cubic Nb-Ru-Au compound Nb6RuAu in Pm-3 by r2SCAN → electric field gradient Vzz at Nb 10.2 ×10²¹ V/m², quadrupole asymmetry parameter for niobium 0.63, Nb quadrupolar coupling constant CQ (absolute value) 78.7 MHz, highest NQR transition frequency for Nb 12.7 MHz, electric field gradient Vzz at Ru 0.00 ×10²¹ V/m², electric field gradient Vzz at Au 0.00 ×10²¹ V/m²
SrPH in P21/m by r2SCAN → electric field gradient Vzz at H 1.62 ×10²¹ V/m², quadrupole asymmetry parameter for hydrogen 0.01, H quadrupolar coupling constant CQ (absolute value) 0.112 MHz, highest NQR transition frequency for H 0.084 MHz
rhombohedral Na2TlAgBr6 (sodium thallium silver bromide) in R3 by r²SCAN+rVV10 → electric field gradient Vzz at Tl -0.048 ×10²¹ V/m², quadrupole asymmetry parameter for thallium 0.00, electric field gradient Vzz at Ag 0.054 ×10²¹ V/m², quadrupole asymmetry parameter for silver 0.00
trigonal NbTa3C2As2 in P3m1 by r2SCAN → electric field gradient Vzz at Nb 1.74 ×10²¹ V/m², quadrupole asymmetry parameter for niobium 0.00, Nb quadrupolar coupling constant CQ (absolute value) 13.5 MHz, highest NQR transition frequency for Nb 2.24 MHz
tetragonal Sr-Au-In compound SrAu2In6 in P4/mmm by r2SCAN → electric field gradient Vzz at Sr 3.87 ×10²¹ V/m², quadrupole asymmetry parameter for strontium 0.00, Sr quadrupolar coupling constant CQ (absolute value) 28.5 MHz, highest NQR transition frequency for Sr 4.75 MHz
monoclinic Ba6Sb2I3Br in C2/m by r²SCAN+rVV10 → electric field gradient Vzz at Sb -3.25 ×10²¹ V/m², quadrupole asymmetry parameter for antimony 0.72, Sb quadrupolar coupling constant CQ (absolute value) 42.7 MHz, highest NQR transition frequency for Sb 11.8 MHz, electric field gradient Vzz at Br -3.43 ×10²¹ V/m², quadrupole asymmetry parameter for bromine 0.08
tetragonal ZrRh5P (zirconium rhodium phosphide) in P4/mmm by r2SCAN → electric field gradient Vzz at Zr -3.11 ×10²¹ V/m², quadrupole asymmetry parameter for zirconium 0.00, Zr quadrupolar coupling constant CQ (absolute value) 13.2 MHz, highest NQR transition frequency for Zr 3.97 MHz, electric field gradient Vzz at P 1.76 ×10²¹ V/m², quadrupole asymmetry parameter for phosphorus 0.00
monoclinic V-W-Mo compound V6WMo3 in P21/m by r2SCAN → electric field gradient Vzz at W 2.82 ×10²¹ V/m², quadrupole asymmetry parameter for tungsten 0.13
monoclinic Ba-Au-Sn compound Ba3Au3Sn in C2/m by r2SCAN → electric field gradient Vzz at Sn 12.5 ×10²¹ V/m², quadrupole asymmetry parameter for tin 0.95
monoclinic C5H5O2N3 in P21/m by r²SCAN+rVV10 → electric field gradient Vzz at O -13.4 ×10²¹ V/m², quadrupole asymmetry parameter for oxygen 0.29, O quadrupolar coupling constant CQ (absolute value) 8.31 MHz, highest NQR transition frequency for O 2.45 MHz
monoclinic Ta-V-Ga compound TaV5Ga6 in P2/m by r2SCAN → electric field gradient Vzz at Ta 14.9 ×10²¹ V/m², quadrupole asymmetry parameter for tantalum 0.22, Ta quadrupolar coupling constant CQ (absolute value) 1140 MHz, highest NQR transition frequency for Ta 243 MHz
monoclinic In-Bi compound In5Bi in C2/m by r2SCAN → electric field gradient Vzz at Bi -22.3 ×10²¹ V/m², quadrupole asymmetry parameter for bismuth 0.25, Bi quadrupolar coupling constant CQ (absolute value) 227 MHz, highest NQR transition frequency for Bi 37.7 MHz
Rb2AlBS4 in Fddd by r²SCAN+rVV10 → electric field gradient Vzz at S 9.98 ×10²¹ V/m², quadrupole asymmetry parameter for sulfur 0.67, S quadrupolar coupling constant CQ (absolute value) 16.7 MHz, highest NQR transition frequency for S 8.98 MHz
rhombohedral Ba-Ir-Cu-Ga compound BaIrCuGa in R3m by r2SCAN → electric field gradient Vzz at Ba -17.4 ×10²¹ V/m², quadrupole asymmetry parameter for barium 0.00, Ba quadrupolar coupling constant CQ (absolute value) 99.4 MHz, highest NQR transition frequency for Ba 49.7 MHz, electric field gradient Vzz at Cu 6.99 ×10²¹ V/m², quadrupole asymmetry parameter for copper 0.00
orthorhombic VPbOF5 in Pbcm by r2SCAN → electric field gradient Vzz at O -3.53 ×10²¹ V/m², quadrupole asymmetry parameter for oxygen 0.03, O quadrupolar coupling constant CQ (absolute value) 2.18 MHz, highest NQR transition frequency for O 0.655 MHz
cubic In2Eu6NH in Fm-3m by r²SCAN+rVV10 → electric field gradient Vzz at Eu -13.8 ×10²¹ V/m², quadrupole asymmetry parameter for europium 0.19, Eu quadrupolar coupling constant CQ (absolute value) 301 MHz, highest NQR transition frequency for Eu 89.7 MHz, electric field gradient Vzz at In -4.46 ×10²¹ V/m², quadrupole asymmetry parameter for indium 0.00